{"compound": "organosilicate glass (SiCOH) with two methyl groups to three Si (modelled as Si27C18O45H54)", "system": "reaction Si-O + H2 → Si-H + H-O of one molecule with one Si-O bond, at one 1.64 Å bond picked as typical, with the attacked Si bonded to 3 O and 1 C, and the leaving O to 2 Si at an angle of 134° to the bond", "method": "transition-state theory on r2SCAN+rVV10", "remark": "not checked against measurements; the glass is a bond-switching model; may be several orders of magnitude too high; no tunnelling or back reaction", "intrinsic rate constant at 25 °C with the molecule in place at the bond (log10 of the value in s⁻¹)": -37.3, "log₁₀ k_eff (effective rate per bond in s⁻¹, equilibrium with 1 bar gas, 25 °C)": -40.7}
{"compound": "β-Si3N4(0001) slab carrying 6.0 OH and 6.0 NH surface groups per nm²", "system": "reaction O-[C4H12NSi]* + HfCl4 → O-HfCl3* + [C4H12NSi]Cl at a full inhibitor layer of bis(dimethylamino)dimethylsilane (bound by SiMe2(NMe2)2 + H* → SiC4H12N* + C2H7N; 2.0 per nm²), supercell area 1.50 nm², p_gas = 10 Pa", "method": "transition-state theory on r2SCAN+rVV10", "remark": "not checked against measurements; the slab has a lower form; with estimated vibrations", "log10 of the site-normalised net rate (s⁻¹) at 150 °C, parallel reactions not considered": -20.0, "log10 of the site-normalised net rate (s⁻¹) at 250 °C, parallel reactions not considered": -16.4, "log10 of the site-normalised net rate (s⁻¹) at 350 °C, parallel reactions not considered": -14.0}
{"compound": "dissociation of (CH3)3CN* into CH3C(CH2)(CH3)N* and H* on N-terminated ε-TaN(10-11)", "method": "rev-vdW-DF2", "remark": "this method missed its lab check", "activation energy from the adsorbed reactant [eV]": 1.10}
{"compound": "an adlayer of CH3 on Si-terminated Mo5Si3(110)", "system": "1.01 nm² cell", "method": "rev-vdW-DF2", "remark": "the surface itself rearranges; at best metastable in rev-vdW-DF2; a forced packing, past saturation", "φ (coverage 13.9 nm⁻²) [eV]": 3.70, "average Bader charge per adsorbate at a coverage of 13.9 nm⁻² [e]": -0.60}
{"compound": "Bi-doped Si3Ge (P-4m2, 6.25% of Ge sites substituted, 7.5×10²⁰ cm⁻³)", "system": "ordered alloy, periodically repeated neutral dopants, lattice constants fixed at the undoped r2SCAN values, no SOC", "method": "TASK on r2SCAN geometries", "remark": "not checked against measurements", "root-mean-square matrix element for electron scattering by dopants, multiplied by the cell volume, at wavevector transfer 0.57 Å⁻¹ and 0.21 eV from the band edge [eV Å³]": 71}
{"compound": "cation-codoped polar orthorhombic Hf0.5Zr0.5O2 containing In (6.25% of cation sites) and Ta (6.25% of cation sites)", "system": "no applied stress, random alloy modelled by one Hf14Zr14In2Ta2O64 SQS, single-domain, axis convention: 1 the longest axis, 3 parallel to P on the fluorite-referenced branch", "method": "r2SCAN+rVV10", "remark": "not checked against measurements", "piezoelectric coefficient e33 [C/m2]": -1.55, "piezoelectric coefficient e31 [C/m2]": -1.89, "piezoelectric coefficient e32 [C/m2]": -1.62, "piezoelectric coefficient e15 [C/m2]": -0.27, "piezoelectric coefficient e24 [C/m2]": 0.67}
{"compound": "wurtzite AlN with Sc on 25% of the cation sites", "system": "(0001) film at -3% biaxial strain, one quasi-random Al36Sc12N48 cell, single domain", "method": "r2SCAN", "remark": "not checked against measurements", "effective piezoelectric coefficient d33,f of a clamped film along the film normal [pm/V]": 4.01}
{"compound": "otherwise clean Si(001) 2×1 surface with one Ge atom in the nearest equivalent outermost-layer site not bonded to the site", "system": "reaction H* + H* → H2(g) (recombinative desorption) at neighbouring atoms of two dimers in one row (Si-H and Si-H), 2.36 nm² surface cell", "method": "r2SCAN+rVV10", "remark": "not checked against measurements; a bare dimer is flat rather than buckled in some state; includes a rearrangement after desorption", "energy required to desorb the gaseous product [eV]": -0.17}
{"compound": "reaction W((CH3)3CN)(N(CH3)2)2* → W(N(CH3)2)2* + (CH3)3CN* on W(110)", "method": "r2SCAN+rVV10//rev-vdW-DF2", "remark": "this method puts whole depositions too far uphill", "ΔrE for separately adsorbed species [eV]": -1.33}
{"compound": "single Cu adatom at an Mn-substituted B-type step of Cu(111), with every second edge atom replaced by Mn", "method": "transition-state theory on RPBE with PBEsol's prefactor", "remark": "the same calculation in r2SCAN+rVV10 missed its lab check on barriers; the added element's arrangement is assumed; only a scale, as the barrier is under 3 kT", "on-terrace surface-diffusion hopping rate per path at 100 °C [s⁻¹]": 1.4e+11, "on-terrace surface-diffusion hopping rate per path at 250 °C [s⁻¹]": 2.9e+11, "on-terrace surface-diffusion hopping rate per path at 400 °C [s⁻¹]": 4.4e+11}
{"compound": "gallium nitride (GaN)", "system": "Ru incorporated on the Ga sublattice, total spin moment of 0 μB in the +1 charge state and 1 μB in the 0 charge state", "method": "DD-r2SCAN", "remark": "such values missed their lab check", "photoluminescence linewidth at 0 K for recombination of a valence-band hole with the defect in charge state 0 [eV]": 0.45}
{"compound": "TiN(100) (clean surface)", "system": "reaction WCl5 → WCl4* + Cl* at a full inhibitor layer of acetic acid (bound by AcOH → C2H3O2* + ½ H2; 5.6 per nm²), 1.78 nm² supercell", "method": "rev-vdW-DF2//r2SCAN+rVV10", "remark": "not checked against measurements; a product has no bond to the surface, and might desorb", "reaction energy with the products still adsorbed, referenced to the separated reactants [eV]": 1.54}
{"compound": "amorphous In-Ga-Zn oxide (In:Ga:Zn = 2:1:2)", "system": "O atom (bonded to 2 In and 2 Zn; 3.19 Å from the defect) at an O vacancy holding one H (charge +1; as H on metal; the missing O was bonded to 2 In and 2 Zn; nearest metals In at 2.1 Å, In at 2.3 Å, Zn at 2.5 Å, Zn at 3.1 Å and In at 3.7 Å)", "method": "LAK on r2SCAN geometries", "remark": "such values missed their lab check; a learned potential made the glass", "¹⁷O C_Q [MHz]": 2.09}
{"compound": "La3Pd4Si4", "space_group": "Immm", "system": "r²SCAN geometry, a < b < c setting", "method": "HSE06", "⟨vF⟩ [×10⁵ m/s]": 5.06}
{"compound": "Al(CH3)F2/Rh(111)", "method": "rev-vdW-DF2", "remark": "this method missed its lab check on binding energies; some starts fell apart, so it may be short-lived", "harmonic ΔG_ads at 200 °C, 10 Pa [eV]": 0.07, "harmonic ΔG_ads at 300 °C, 10 Pa [eV]": 0.33, "harmonic ΔG_ads at 400 °C, 10 Pa [eV]": 0.57}
{"compound": "OH-terminated amorphous InGaZnO4 (6.9 OH nm⁻²)", "system": "C atom (in C6H17N2OZr; bonded to 3 H and N; one of 2 alike) of the adsorbed product of the step O-Zr(NEtMe)3* + H2O → O-Zr(NEtMe)2(OH)* + HNEtMe (earlier: Zr(NEtMe)4 binds at O-H and loses NEtMe as HNEtMe), 0.86 nm⁻² coverage", "method": "PBEsol ΔSCF on r2SCAN+rVV10 geometries", "remark": "not checked against measurements; one small patch, and a learned potential made the glass; the surface is metastable, as it has a lower form; the product may have lower forms", "ΔBE(C 1s) vs. C bonded to 3 H and N in Zr(NEtMe)4(g) [eV]": -0.33}
{"compound": "interstitial O in amorphous In-Ga oxide (In:Ga = 3:1)", "system": "at a site where it rests at charge 0 as a peroxide ion, with O bonded to In at 2.18 Å, In at 2.20 Å, In at 2.37 Å, and O bonded to Ga at 2.14 Å, In at 2.19 Å, Fermi level at the conduction band minimum, against ½O2", "method": "HSE06", "remark": "a learned potential made the glass; not checked against measurements, and a related check on crystals missed; one site in one model", "E^f (q = 0) [eV]": 1.02, "E^f (q = -2) [eV]": 0.05}
{"compound": "2×1 Si(001) surface (clean except at the reaction site)", "system": "band of the Ge-H stretch of GeH bonded to three Si (one mode per cell) at the reacting site before the step Cl* + H* → HCl(g) (at the two atoms of one dimer (Si-Cl and Ge-H)), cell area 2.4 nm²", "method": "r2SCAN+rVV10", "remark": "not checked against measurements; this method's intensities are noisy on Si and Ge, and weak ones by twofold or more", "IR intensity per cell with the field normal to the surface [km/mol]": 18}
{"compound": "vapor-phase GeH2(C2H4) splitting into neutral GeH2 and C2H4 fragments", "method": "ωB97M-V//ωB97X-D3(BJ)", "remark": "not checked against measurements", "BDE(0 K) [eV]": 0.66}
{"compound": "bare amorphous Al2O3", "method": "r2SCAN+rVV10", "remark": "one small patch, and a learned potential made the glass; a thin slab's edges, which may be those of its other face", "valence band maximum relative to vacuum [eV]": -7.20, "E_CBM − E_vac [eV]": -2.87}
{"compound": "Al7BN8", "space_group": "Cm", "system": "Hf incorporated on the B sublattice, ordered alloy", "method": "r2SCAN with HSE06 band edges + a polaron self-interaction correction", "remark": "such peaks were too low in GaN; this method missed its lab check on levels", "photoluminescence peak energy for radiative recombination of a valence-band hole with the defect in charge state 0 [eV]": 3.41}
{"compound": "indium zinc oxide (amorphous, 2 In per 1 Zn)", "system": "In atom (bonded to 6 O; 3.42 Å from the defect) at an O vacancy holding one H (charge -1; as H on metal; the missing O was bonded to 3 In and 1 Zn; nearest metals In at 1.8 Å, In at 2.0 Å, Zn at 2.1 Å, In at 3.2 Å and In at 3.4 Å)", "method": "LAK on r2SCAN geometries", "remark": "such values missed their lab check, which had only other elements; a learned potential made the glass; it may ionize in a larger cell; metals trap two of the electrons, and in HSE06 such forms are almost never as stable as charge +1; includes a lasting rearrangement of the glass", "¹¹⁵In quadrupole coupling C_Q (eQV_zz/h) [MHz]": 143}
{"compound": "amorphous SiO2 surface with an OH density of 4.1 nm⁻²", "system": "reaction O-[C5H13O2Si]* + Hf(OtBu)4 → O-Hf(OtBu)3* + [C5H13O2Si]OtBu (Hf(OtBu)4 = tetrakis(tert-butoxo)hafnium) at a full inhibitor layer of trimethoxy(propyl)silane (bound by Si(nPr)(OMe)3 + H* → SiC5H13O2* + CH4O; 2.8 per nm²), less one molecule per cell,, 1.45 nm² supercell", "method": "optB88-vdW//r2SCAN+rVV10", "remark": "not checked against measurements; an unconfirmed saddle; crowded by its periodic images; one patch of a glass that a learned potential made; the slab has a lower form", "activation energy from the adsorbed state [eV]": 2.33}
{"compound": "the aqueous cleavage of the Si-Br bond of Si(SiH3)3-Br (a cluster model of silicon after a halogen's etch) by HF", "system": "3 further explicit waters, etchant at 1 mol/L, associative path", "method": "ωB97M-V/C-PCM//B3LYP-D4", "remark": "this method missed its lab check; no saddle was found, so a constrained structure stands in for it", "Gibbs energy at 25 °C of the second transition state, where the silicon–bromine bond breaks, referenced to infinitely separated reactants [kJ/mol]": 37.0}
{"compound": "amorphous InGaZnO_x (In/Ga/Zn molar ratio 2/2/1)", "system": "In atom (neighbours O at 2.01, 2.10, 2.14, 2.21, 2.39 and 2.51 Å; nearest metal Ga at 2.96 Å; 2.54 Å from the defect) at interstitial H (charge +1; as a hydroxyl; nearest metals Zn at 2.3 Å, In at 2.5 Å, Zn at 2.6 Å, In at 2.6 Å and In at 2.8 Å)", "method": "HSE06 on r2SCAN geometries", "remark": "such values missed their lab check, which had only other elements; a learned potential made the glass", "¹¹⁵In quadrupole coupling C_Q (eQV_zz/h) [MHz]": 341, "asymmetry parameter of the nuclear quadrupole interaction": 0.71}
{"compound": "amorphous InGaZnO_x (In/Ga/Zn molar ratio 3/1/2)", "system": "O atom (bonded to 2 In and 1 Ga; 2.58 Å from the defect) at an O vacancy holding two H (charge 0; as two H on metals; the missing O was bonded to 2 In, 1 Ga and 1 Zn; nearest metals In at 2.1 Å, In at 2.1 Å, Ga at 2.3 Å, Zn at 2.8 Å and Ga at 3.3 Å)", "method": "LAK on r2SCAN geometries", "remark": "such values missed their lab check; a learned potential made the glass; includes a lasting rearrangement of the glass", "¹⁷O C_Q [MHz]": 5.10}
{"compound": "vapor-phase PH2(CF3) splitting into neutral PH2 and CF3 fragments", "method": "r2SCAN-D4//ωB97X-D3(BJ)", "remark": "not checked against measurements", "BDE(0 K) [eV]": 2.81}
{"compound": "the reaction NH2* + O* → NH* + OH* on Ru(10-11)", "method": "harmonic transition-state theory on RPBE//rev-vdW-DF2", "remark": "the barrier may be too low, as DFT didn't follow the whole path", "log10(kf/s⁻¹) at 200 °C, per site at unit coverages": 3.6, "log10(kf/s⁻¹) at 300 °C, per site at unit coverages": 5.2, "log10(kf/s⁻¹) at 400 °C, per site at unit coverages": 6.3, "log10(k_rev/s⁻¹) at 300 °C, per site at unit coverages": 5.8}
{"compound": "fluorinated monoclinic ZrO2(-111) surface at a F coverage of 18.0 nm⁻²", "system": "reaction Zr* + 4 F* + SiH4(g) → Zr vacancy + ZrHF3(g) + SiH3F(g) at a top Zr atom (originally bonded to already come out onto the surface, 6.4 Å from its site, and has 6 F), reconstructed surface, 1.33 nm² cell", "method": "ωB97M-V//r2SCAN+rVV10", "remark": "r2SCAN+rVV10 missed its lab check on which materials etch; the surface has many rebuilt forms, and lower ones may exist; the surface is metastable, as it has a lower form", "overall reaction energy per removed atom [eV]": 3.54}
{"compound": "dissociation of adsorbed SiHCl2 into SiCl2* and H* on Si-terminated CoSi2(111)", "method": "RPBE//rev-vdW-DF2", "remark": "not checked against measurements", "ΔrE for separately adsorbed species [eV]": -0.21}
{"compound": "bare Mo(110) versus amorphous SiO2 with 4.1 OH per nm²", "system": "initial uptake of bis(cyclopentadienyl)ruthenium with no inhibitor, precursor at 10 Pa", "method": "transition-state theory on rev-vdW-DF2//r2SCAN+rVV10 (no better than guessing on published processes)", "remark": "this method missed its lab check on sticking probabilities; first steps on ideal surfaces, not a film's selectivity; one patch of a glass that a learned potential made; the slab has a lower form; this approach missed its lab check on selectivity; uptake on Mo(110) may be too high", "decadic logarithm of the uptake rate ratio r(Mo(110))/r(SiO2) at 150 °C": 18.1, "decadic logarithm of the uptake rate ratio r(Mo(110))/r(SiO2) at 250 °C": 14.6, "decadic logarithm of the uptake rate ratio r(Mo(110))/r(SiO2) at 350 °C": 12.2}
{"compound": "CH2NH/Ir(111)", "method": "optB88-vdW//rev-vdW-DF2", "remark": "the same calculation in rev-vdW-DF2 missed its lab check on binding energies", "harmonic ΔG_ads at 200 °C, 10 Pa [eV]": -0.42, "harmonic ΔG_ads at 300 °C, 10 Pa [eV]": -0.14, "harmonic ΔG_ads at 400 °C, 10 Pa [eV]": 0.14}